Computed values

* orthorhombic Ba2PdGe3 (No. 69): GGA-PBEsol density 6.31 g/cm³, energy relative to competing phases -6 meV/atom, electronic DOS g(EF) 0.56 per eV per atom
* Ba8Bi15SbO48 (P312): r²SCAN density 6.79 g/cm³, energy relative to competing phases 1 meV/atom, cohesive energy Ec 4.13 eV per atom
* CrSi23O48 (P1): r²SCAN density 1.44 g/cm³, energy relative to competing phases 43 meV/atom, cohesive energy Ec 6.38 eV per atom
* CuVO3 (C2/c): r²SCAN+U density 4.44 g/cm³, energy relative to competing phases 38 meV/atom
* rhombohedral La2Ni3Zn (No. 166): revTPSS density 8.57 g/cm³, electronic DOS g(EF) 0.89 per eV per atom
* cubic Ca3PdN (No. 221): r²SCAN density 3.67 g/cm³, energy relative to competing phases 58 meV/atom, cohesive energy Ec 3.78 eV per atom, electronic DOS g(EF) 0.47 per eV per atom
* monoclinic CaPd3Si2 (No. 12): r²SCAN density 6.85 g/cm³, cohesive energy Ec 4.74 eV per atom, electronic DOS g(EF) 0.395 per eV per atom
* monoclinic CaCd2Te3 (No. 9): r²SCAN+rVV10 density 4.78 g/cm³, energy relative to competing phases 133 meV/atom, cohesive energy Ec 2.90 eV per atom
* L12 Mn3Sb (Pm-3m): r²SCAN density 7.31 g/cm³, energy relative to competing phases 57 meV/atom, cohesive energy Ec 3.13 eV per atom, electronic DOS g(EF) 0.75 per eV per atom
* orthorhombic BaZn2Sb2 (No. 62): r²SCAN density 6.09 g/cm³, energy relative to competing phases -65 meV/atom, cohesive energy Ec 2.69 eV per atom
* Ag8Hg3RhSn4Se16 (Cm): r²SCAN density 6.18 g/cm³, energy relative to competing phases 57 meV/atom, cohesive energy Ec 2.86 eV per atom, electronic DOS g(EF) 0.01 per eV per atom
* cubic thorium dodecaboride (No. 225): r²SCAN+rVV10 density 5.49 g/cm³, energy relative to competing phases 22 meV/atom, cohesive energy Ec 6.57 eV per atom, electronic DOS g(EF) 0.12 per eV per atom